Si0.5Ge0.5(100) slab with one Si-bound OH and one Ge-bound H per dimer, alternating between the two sides of the row, C atom (in C5H8O2; bonded to 3 H and C; one of 2 alike) of reacted acetylacetone (enol) (inserted into a surface Ge-Si bond), adsorbate coverage of 0.82 per nm² / r2SCAN ΔSCF on r2SCAN+rVV10 geometries (remark: one random arrangement of the alloy; other products may be lower) / C 1s XPS binding energy referred to the vacuum level of the surface before adsorption and calibrated to a single measured peak 288.86 eV
clean CoSi2(111) with the surface stacking sequence Si/Co/Si, C atom (bonded to 3 H and N; one of 8 alike) of intact adsorbed Zr(NMe2)4, adsorbate coverage of 0.91 per nm² / PBEsol ΔSCF on r2SCAN+rVV10 geometries (remark: its lab check passed, but had no case like this) / C 1s core-level binding energy relative to E_F (calibrated against one experimental peak) 285.41 eV
Si(100)-(2×1), with one H on each dimer atom, C atom (in C3H6O2; bonded to 3 H and C) of reacted EtCOOH (inserted into a surface Si-Si bond), coverage 0.85 per nm² / r2SCAN ΔSCF on r2SCAN+rVV10 geometries (remark: other products may be lower) / C 1s XPS binding energy referred to the vacuum level of the surface before adsorption and calibrated to a single measured peak 289.98 eV
H/Ge(100)-(2×1) (1 ML, one H per dimer atom), C atom (in C6H18HfN3; bonded to 3 H and N; one of 6 alike) of the adsorbed product of the step Ge-H* + Hf(NMe2)4 → Ge-Hf(NMe2)3* + HNMe2, adsorbate coverage of 0.78 per nm² / r2SCAN ΔSCF on r2SCAN+rVV10 geometries (remark: its lab check passed, but had no case like this; the product may have lower forms) / C 1s XPS binding energy referred to the vacuum level of the surface before adsorption and calibrated to a single measured peak 290.90 eV
amorphous SiO2 with 4.1 Si-CH3 per nm², C atom (in a molecule with no bond to the surface; bonded to 2 H, O and C; one of 3 alike) of intact adsorbed (3-aminopropyl)triethoxysilane, coverage 0.69 per nm² / r2SCAN ΔSCF on r2SCAN+rVV10 geometries (remark: its lab check passed, but had no case like this; one small patch, and a learned potential made the glass) / C 1s XPS binding energy referred to the vacuum level of the surface before adsorption and calibrated to a single measured peak 291.58 eV
gaseous methoxo(methyl)bis(methylcyclopentadienyl)hafnium (Hf(MeCp)2Me(OMe)), C atom (bonded to 3 H and C; one of 2 alike), isolated molecule / HSE06 ΔSCF on r2SCAN+rVV10 geometries (remark: its lab check passed, but lacked some of these elements) / vacuum-referenced C 1s core-level binding energy calibrated against one experimental peak 290.46 eV / C 1s XPS peak shift in binding energy, referenced to C with 4 bonded H neighbours in CH4 vapour -0.38 eV
Mo(110), with half a layer of O in threefold hollows (2×1), C atom (in CO; bonded to O, and to 3 Mo of the surface) of reacted tricarbonyl(2,3-dimethylbutadiene)ruthenium (split into C8H10O2Ru (on Mo and O) and CO (on Mo)), coverage 0.89 per nm² / RPBE ΔSCF on r2SCAN+rVV10 geometries (remark: its lab check passed, but had no case like this; other products may be lower) / C 1s core-level binding energy relative to E_F (calibrated against one experimental peak) 285.20 eV
bare α-Al2O3 (0001) substrate, C atom (bonded to 3 H and N; one of 4 alike) of intact adsorbed Hf(NEtMe)4, adsorbate coverage of 0.73 per nm² / PBEsol ΔSCF on r2SCAN+rVV10 geometries (remark: its lab check passed, but had no case like this) / C 1s XPS binding energy referred to the vacuum level of the surface before adsorption and calibrated to a single measured peak 290.33 eV